First-principles data

Task: estimate the r2SCAN result for Sr-fresnoite (Sr₂TiSi₂O₈) (remark: doubtful: it includes the strain energy of another functional's geometry).
Answer: formation energy -3.3 eV per atom

Q: What does PBE+D3 give for InAlAsN (Pmm2)?
A: The formation energy is -0.3 eV per atom.

Q: What does RPBE give for ordered Mn₃Ge₀.₅Si₀.₅ (P4/mmm) (remark: not the ground state)?
A: The magnetic moment is 1.3 μB per atom.

Task: estimate the PBEsol result for half-Heusler IrMnSb (F-43m).
Answer: volume 18 Å³ per atom

Q: What does r2SCAN give for Au₃PTe₄ (I-42m) (on the lattice of Cu3PTe4)?
A: The density of states within about 0.2 eV of the Fermi level is 0.130 states/eV per atom.

Task: estimate the PBE+rVV10L result for Sn2SeTe (Amm2) (+1.5% biaxial strain in the (001) plane) (remark: doubtful).
Answer: calculated smallest direct gap 0.377 eV

Q: What does LAK give for MnNi2 (I4/mmm) (remark: not the ground state; doubtful)?
A: The magnetic moment is 1.6 μB per atom.

Q: What does PBE give for ScPb2NbO6 (Amm2) (-1.5% biaxial strain in the (100) plane)?
A: The longest distance from Sc to its first shell of neighbours is 2.175 Å and the strain normal to the (100) plane is 1.045 %.

Q: What does PBE+U give for RbCuFeO₂ (C2/m)?
A: The magnetic moment is 0.0 μB per atom.

Q: What does MACE-MPA-0 (machine-learned potential) give for Sc2GaN3 (P-3m1)?
A: The bulk modulus is 203 GPa.

Q: What does r2SCAN give for TiSiC₂ (Cm) (remark: doubtful)?
A: The electron effective mass is 4.80 electron masses.

Task: estimate the r2SCAN+D3(BJ) result for Zn4TeSe3 (P-43m) (at 4 GPa).
Answer: volume 22 Å³ per atom

Task: estimate the PBEsol result for TiIrPb (P-62m) (at 2 GPa).
Answer: density of states within about 0.2 eV of the Fermi level 0.900 states/eV per atom

Task: estimate the PBE result for C54 TiSi₂ (+1.5% biaxial strain in the (001) plane).
Answer: density of states within about 0.2 eV of the Fermi level 0.373 states/eV per atom, energy relative to the unstrained cell 5.707 meV/atom and mean in-plane stress, positive in tension 4.295 GPa

Q: What does PBE give for MoAl₂ (P4/mmm) (+1.5% biaxial strain in the (001) plane, other dimensions held) (remark: without LO-TO splitting)?
A: The highest zone-center phonon is 347 cm⁻¹.

Q: What does PBEsol give for SnC₂O₆ (C222)?
A: The calculated smallest direct gap is 2.332 eV.